Simulation summary

r²SCAN+U predicts that NaCrTi2O6 in Cmmm, no. 65 has a ρ_calc of 4.02 g/cm³ and an energy relative to competing phases of 195 meV/atom.
r²SCANh predicts that RhSbO4 in I4_1md, no. 109 has a theoretical minimum direct band gap of 1.97 eV and a ρ_calc of 7.24 g/cm³.
r2SCAN predicts that ScMn6Ga4Ge2 in P6/mmm has a heat of formation of -0.2 eV atom⁻¹.
r²SCAN+rVV10 predicts that CsCuO2 in Cmcm, no. 63 has a ρ_calc of 4.44 g/cm³, an energy relative to competing phases of -55 meV/atom and an energy of cohesion of 3.82 eV atom⁻¹.